cubic W₆PtCu (space group No. 200); EAM (force field); lowest optical phonon at the zone centre (negative if imaginary) 108.9 cm⁻¹
AlPS2Te2 (space group C2), -1.5% biaxial strain in the (001) plane; PBE+D3(BJ); lowest optical phonon at the zone centre (negative if imaginary) 49.28 cm⁻¹